First-principles data

- (101) Pt1 Rh2 Sc3 surface in P4/mmm, 9.1-Å-thick slab: hybrid DFT (HSE06) density of states within about 0.2 eV of the Fermi level 0.292 states/eV per atom
- Hg1 Sn1 Yb1 in P6_3mc: DFT (r2SCAN) (remark: doubtful) density of states within about 0.2 eV of the Fermi level 0.134 states/eV per atom
- SbAs2Se6 in C2/c, (110) surface, 15.8 Å film: vdW-DF3-opt2 (remark: doubtful) density of states within about 0.2 eV of the Fermi level 0.241 states/eV per atom
- Pt5 Ta1 in Cmmm: HSE12 density of states within about 0.2 eV of the Fermi level 0.492 states/eV per atom
- CsCl-type CaPd in Pm-3m: LDA (VWN) density of states within about 0.2 eV of the Fermi level 0.397 states/eV per atom
- Au1 Ge1 Te4, (100) slab, thickness: approx. 10 Å, indexing: ordered cell, substitution: S for outermost Te: hybrid DFT (HSE06) (remark: doubtful) density of states within about 0.2 eV of the Fermi level 0.355 states/eV per atom
- Ti1 V3 in Cmcm: DFT (r2SCAN) density of states within about 0.2 eV of the Fermi level 1.542 states/eV per atom
- Ta3Nb2VC6 in C2/m, (010) surface, 9.3 Å film: r2SCAN+SOC density of states within about 0.2 eV of the Fermi level 0.377 states/eV per atom